Calculated properties

Task: estimate the AM05 result for WC-type niobium nitride (P-6m2, no. 187) (+4.5% shear strain between [11-20] and [1-100]).
Answer: density of states within about 0.2 eV of the Fermi level 0.108 states/eV per atom, resistivity times mean free path, ρλ (mean over directions) 51.16 10⁻¹⁶ Ω m², energy relative to the unstrained cell 12.95 meV/atom and shear stress 8.885 GPa